[WC] beta-CaB2H8 (No. 84), neutral H(i) center, vs. pure elements, 44 atoms/cell (remark: doubtful: it includes the strain energy of another functional's geometry): formation energy E_f = 2.3 eV
[DFT (LDA)] Ga2AlBP4 (No. 156), neutral P(Al) center, vs. pure elements, 32 atoms/cell (remark: doubtful: it includes the strain energy of another functional's geometry): formation energy E_f = 2.4 eV
[DFT-PBEsol] Ag2Al3 (No. 166), neutral Xe(i) center, 35-site supercell, μ_Al at the Al-rich limit: formation energy E_f = 7.8 eV
[r²SCAN+SOC] Sr5Tl3 (Fmmm), neutral Sr vacancy (site 1 of 3), 32-atom cell, Tl-rich (remark: doubtful: it includes the strain energy of another functional's geometry): formation energy E_f = 0.5 eV
[DFT-r2SCAN] Ta3WMo8 (No. 1), neutral Vac(Ta) center (site 2 of 3), vs. pure elements, 24 atoms/cell: formation energy E_f = 4.4 eV
[BEEF-vdW] In3GaAs4 (Pmm2), neutral Ga interstitial, 32-atom cell, from the pure elements: formation energy E_f = 1.8 eV
[DFT (LDA)] Cd8SeTe7 (R3m), neutral Te vacancy (site 4 of 7), 48-atom cell, from the pure elements (remark: doubtful: it includes the strain energy of another functional's geometry): formation energy E_f = 3.2 eV
[DFT-PBEsol] Cs3Au2I (P4/mmm), neutral Cs vacancy (next to 4 Au, 6 Cs and 4 I), 24-atom cell, from the pure elements (remark: doubtful: the cell, or its vacuum, may be too small for this result): formation energy E_f = 2.0 eV
[PET-OMat-S (machine-learned potential)] ordered Sn0.5Ge0.5In2Se4 (No. 160), neutral Vac(Se) center (next to 3 In and 1 Sn), vs. pure elements, 28 atoms/cell: formation energy E_f = 0.5 eV
[MACE-MPA-0+D3(BJ) (machine-learned potential)] Ga2Al3BN6 (R3), neutral B vacancy, 48-atom cell, from the pure elements: formation energy E_f = 5.8 eV
[DFT-HSE06] Mg2Zn2S3Te (P3m1), neutral Mg vacancy (next to 1 S and 3 Te), 32-atom cell, from the pure elements (remark: doubtful: it includes the strain energy of another functional's geometry): formation energy E_f = 2.9 eV
[TM] Pd5Ag2Bi (C2/m), neutral Pd-on-Bi antisite, 32-atom cell, from the pure elements (remark: doubtful: it includes the strain energy of another functional's geometry): formation energy E_f = 1.4 eV
[PET-OMat-S (machine-learned potential)] TiMo3C2N2 (No. 187), neutral Vac(Mo) center (next to 6 N), vs. pure elements, 32 atoms/cell: formation energy E_f = 2.6 eV
[MACE-MPA-0 (machine-learned potential)] Pb2HfNbO6 (No. 107), neutral Vac(O) center (site 2 of 3), vs. pure elements, 30 atoms/cell: formation energy E_f = 5.2 eV
[r²SCAN+rVV10] PdZrMoSe6 (No. 8), neutral Vac(Se) center (site 5 of 6), vs. pure elements, 27 atoms/cell: formation energy E_f = 2.0 eV
[DFT-PBEsol] Sn3Si4C3 (P1), neutral C vacancy (site 3 of 3), 30-atom cell, from the pure elements: formation energy E_f = -2.5 eV
[PET-OMat-S (machine-learned potential)] MgZn2SeTe2 (No. 156), neutral Zn(i) center, vs. pure elements, 24 atoms/cell: formation energy E_f = 1.8 eV
[SevenNet-l3i5 (machine-learned potential)] CuHgF5 (No. 2), neutral Vac(Hg) center, vs. pure elements, 28 atoms/cell: formation energy E_f = 4.4 eV
[PET-MAD-S 1.6 (machine-learned potential)] ordered Sn0.125Ge0.625Si0.25 (No. 6), neutral Vac(Si) center (site 2 of 2), vs. pure elements, 32 atoms/cell: formation energy E_f = 1.8 eV
[MACE-MPA-0+D3(BJ) (machine-learned potential)] ordered MgGa0.5Al1.5O4 (No. 160), neutral Vac(O) center (next to 3 Al and 1 Mg), vs. pure elements, 56 atoms/cell: formation energy E_f = 7.4 eV
[vdW-DF-cx] TiSiC2 (P-4m2), neutral C vacancy (next to 2 Si and 2 Ti), 32-atom cell, from the pure elements (remark: doubtful: it includes the strain energy of another functional's geometry): formation energy E_f = 1.5 eV
[DFT-HSE06] ordered Sn0.125Ge0.875Se0.125Te0.875 (No. 1), neutral Vac(Ge) center (site 4 of 7), vs. pure elements, 32 atoms/cell (remark: doubtful: it includes the strain energy of another functional's geometry): formation energy E_f = 0.0 eV
[BLYP] RuCoGaSi (No. 216), neutral Ga(Co) center, vs. pure elements, 32 atoms/cell (remark: doubtful: it includes the strain energy of another functional's geometry): formation energy E_f = 3.9 eV
[PET-OMAD-S (machine-learned potential)] Sc8C3N (R-3m), neutral N vacancy, 48-atom cell, from the pure elements: formation energy E_f = 4.4 eV